a-As29Ge30Se12Te29 by r2SCAN+rVV10 (remark: a learned potential made the glass) -> density 5.036 g/cm³, Young's modulus 23.2 GPa, mean coordination 2.91, mean bond length 2.547 Å, formation energy 0.0351 eV/atom
amorphous Fe73Ga15P12 alloy by r²SCAN (remark: a learned potential made the glass) -> density 7.356 g/cm³, mean coordination 12.0, mean bond length 2.588 Å, formation energy -0.0635 eV/atom
amorphous Al66Mg23Si11 oxide by a learned potential -> density 2.817 g/cm³, number density 83.57 atoms/nm³, mean coordination of the cations 4.375
a-La0.31Hf0.28Al0.27Ti0.14O1.71 by r2SCAN+rVV10 (remark: a learned potential made the glass) -> density 6.125 g/cm³, Young's modulus 104 GPa, mean coordination of the cations 5.87, mean bond length 2.168 Å, formation energy -3.58 eV/atom